First-principles data

Formula, Space group, System, Theory, Remark, Step dipole moment per period (positive if it lowers the work function) [D]
Rh, Fm-3m, "close-packed A-step edge (square microfacet) on the (111) face, obtained from the unreconstructed stepped (112) surface with single-layer steps and 6.2 Å terraces", RPBE on rescaled PBEsol geometries, such dipoles came out smaller than the few measured ones, 0.136
NiAl, Pm-3m, "surface step running in the [010] direction on the (100) facet with aluminum termination, 1 ML step without reconstruction, from vicinal (501) (w_terrace = 14.3 Å), 2nd most stable step-edge termination at mid-range μ in PBEsol, CN_min = 6 (Al), ΔN_Al = +0.5 per period referenced to bulk and terraces", r2SCAN+rVV10 on rescaled PBEsol geometries, such dipoles came out smaller than the few measured ones, -0.104